DFT results

| compound | space group | system | theory | remark | most stable charge with Fermi level in mid gap [e] |
|---|---|---|---|---|---|
| disilicon dinitride oxide (Si$_{2}$ON$_{2}$) | #36 | Ar in an interstitial position, chemical potentials referenced to the elemental phases | r2SCAN with HSE06 band edges | a lower state may be missing; not checked against measurements | 0.00 |